When NH4HS2O7 (P21/c, no. 14) is calculated with r2SCAN+rVV10, the CBM effective mass is 0.62 m₀.

When NiFe(PO4)2 (P21/m, no. 11) is calculated with r2SCAN+U, the CBM effective mass is 1.90 m₀.

When C26H38Cl2N2O4Ru2 (P-1, no. 2) is calculated with r2SCAN+rVV10, the CBM effective mass is 6.10 m₀.

When FrTl4Cl5 (Immm, no. 71) is calculated with r2SCAN+rVV10, the CBM effective mass is 0.50 m₀.

When MgTcF6 (P-31c, no. 163) is calculated with r2SCAN, the CBM effective mass is 31.00 m₀.

When Ca2ZrVO6 (C2/m) is calculated with r2SCAN+U, the CBM effective mass is 1.20 m₀.

When Sr3AlO4F (I4/mcm, no. 140) is calculated with r2SCAN, the CBM effective mass is 0.43 m₀.

We ran r2SCAN+rVV10 on C12H16N2O4 (P21/c, no. 14) and found that its CBM effective mass is 7.90 m₀.

We ran r2SCAN+U on RbBiMnF6 (P312) and found that its CBM effective mass is 1.10 m₀.

When HfGeO4 (I41/a) is calculated with r2SCAN, the CBM effective mass is 0.89 m₀.

When C13H12N2O (P-1, no. 2) is calculated with r2SCAN+rVV10, the CBM effective mass is 4.60 m₀.

We ran r2SCAN+U on La2CoInO6 (P21/c, no. 14) and found that its CBM effective mass is 1.40 m₀.

When Rb6AuBr3Cl2 (C2/m, no. 12) is calculated with r2SCAN+rVV10, the CBM effective mass is 0.93 m₀.

When Rb3Ho2YSe6 (C2/m) is calculated with r2SCAN+rVV10, the CBM effective mass is 0.52 m₀.

We ran r2SCAN+rVV10 on NbSeI3 (C2/c, no. 15) and found that its CBM effective mass is 2.20 m₀.

We ran r2SCAN+rVV10 on Rb2PoSe4 (C2/m, no. 12) and found that its CBM effective mass is 0.51 m₀.